DFT results

DFT (r2SCAN) gives Nb3V3CoRh [R3] a mass density of 8.336 g cm⁻³, a mean nearest-neighbour distance of 2.496 Å, a lattice constant a of 6.929 Å, a unit-cell edge length c of 8.528 Å, an average distance from Nb to its 14 nearest neighbors of 2.859 Å and an average distance from V to its 14 nearest neighbors of 2.845 Å.
r2SCAN+rVV10 predicts that Al2Ni10Se3S [Amm2] has a mass density of 6.694 g cm⁻³, a mean nearest-neighbour distance of 2.312 Å, a lattice constant a of 5.001 Å, a length of lattice vector b of 5.001 Å, a unit-cell edge length c of 18.05 Å and an average distance from Se to its 4 nearest neighbors of 2.307 Å.
DFT (r2SCAN) gives Ni4WMo3V8 [I4/mmm] a mass density of 8.800 g cm⁻³, a mean nearest-neighbour distance of 2.573 Å, a lattice constant a of 8.233 Å, a unit-cell edge length c of 6.202 Å, an average distance from Mo to its 14 nearest neighbors of 2.747 Å and an average distance from W to its 14 nearest neighbors of 2.748 Å.
DFT (r2SCAN) predicts that Zn4Mg4Co [P-6] has a mass density of 4.722 g cm⁻³, a mean nearest-neighbour distance of 2.644 Å, a lattice constant a of 7.631 Å, a unit-cell edge length c of 2.913 Å, an average distance from Zn to its 11 nearest neighbors of 2.847 Å and an average distance from Mg to its 11 nearest neighbors of 2.841 Å.
r2SCAN+rVV10 gives Mg2ZnSn5O8 [Pmm2] a mass density of 5.278 g cm⁻³, a mean nearest-neighbour distance of 2.056 Å, a lattice constant a of 5.452 Å, a length of lattice vector b of 5.456 Å, a unit-cell edge length c of 8.837 Å and an average distance from Mg to its 4 nearest neighbors of 1.982 Å.
hybrid DFT (HSE06) gives MgAs3P [Pc] a mass density of 4.158 g cm⁻³, a mean nearest-neighbour distance of 2.394 Å, a lattice constant a of 5.323 Å, a length of lattice vector b of 5.365 Å, a unit-cell edge length c of 7.915 Å and a ∠(a, c) of the conventional cell of 98.32 deg.
hybrid DFT (HSE06) predicts that Ag2Ga2SO3 [C2] has a mass density of 5.855 g cm⁻³, a mean nearest-neighbour distance of 2.039 Å, a lattice constant a of 9.803 Å, a length of lattice vector b of 5.136 Å, a unit-cell edge length c of 5.592 Å and a ∠(a, c) of the conventional cell of 118.7 deg.
hybrid DFT (HSE06) predicts that SnGeC5Si [I-4] has a mass density of 5.508 g cm⁻³, a mean nearest-neighbour distance of 1.770 Å, a lattice constant a of 4.371 Å, a unit-cell edge length c of 8.819 Å, an average distance from Ge to its 4 nearest neighbors of 1.961 Å and an average distance from C to its 4 nearest neighbors of 1.856 Å.
DFT (r2SCAN) predicts that Pt8Nb3Ta [Immm] has a mass density of 17.24 g cm⁻³, a mean nearest-neighbour distance of 2.745 Å, a lattice constant a of 4.805 Å, a length of lattice vector b of 8.428 Å, a unit-cell edge length c of 9.610 Å and an average distance from Ta to its 10 nearest neighbors of 2.777 Å.
DFT (r2SCAN) gives Fe5CoPd3Pt [Pmm2] a mass density of 10.59 g cm⁻³, a mean nearest-neighbour distance of 2.586 Å, a lattice constant a of 2.735 Å, a length of lattice vector b of 3.577 Å, a unit-cell edge length c of 13.66 Å and an average distance from Pt to its 12 nearest neighbors of 2.691 Å.
DFT (r2SCAN) predicts that Ga5In3NAs7 [P1] has a mass density of 5.962 g cm⁻³, a mean nearest-neighbour distance of 2.361 Å, a lattice constant a of 6.992 Å, a length of lattice vector b of 6.998 Å, a unit-cell edge length c of 7.010 Å and a mean Ga NN distance of 2.211 Å.
DFT (r2SCAN) predicts that In4Ag4Te7Se [P1] has a mass density of 5.777 g cm⁻³, a mean nearest-neighbour distance of 2.736 Å, a lattice constant a of 7.472 Å, a length of lattice vector b of 7.855 Å, a unit-cell edge length c of 9.123 Å and an average distance from Te to its 4 nearest neighbors of 2.813 Å.
DFT (r2SCAN) gives AuCu2Mg3Ba3 [P-6] a mass density of 5.157 g cm⁻³, a mean nearest-neighbour distance of 3.092 Å, a lattice constant a of 8.302 Å, a unit-cell edge length c of 4.363 Å, an average distance from Au to its 6 nearest neighbors of 3.324 Å and an average distance from Cu to its 6 nearest neighbors of 3.063 Å.
DFT-PBEsol predicts that Cd4Se3S [P-43m] has a mass density of 5.456 g cm⁻³, a mean nearest-neighbour distance of 2.577 Å, a lattice constant a of 6.025 Å, an average distance from S to its 4 nearest neighbors of 2.545 Å and an average distance from Se to its 4 nearest neighbors of 2.631 Å.
DFT (r2SCAN) predicts that VTi3O8 [C222] has a mass density of 3.947 g cm⁻³, a mean nearest-neighbour distance of 1.925 Å, a lattice constant a of 5.371 Å, a length of lattice vector b of 9.414 Å, a unit-cell edge length c of 5.368 Å and an average distance from Ti to its 6 nearest neighbors of 1.952 Å.
DFT (r2SCAN) predicts that Ag3Cd2Pd4 [Immm] has a mass density of 10.79 g cm⁻³, a mean nearest-neighbour distance of 2.814 Å, a lattice constant a of 4.059 Å, a length of lattice vector b of 8.518 Å, a unit-cell edge length c of 8.677 Å and an average distance from Ag to its 12 nearest neighbors of 2.872 Å.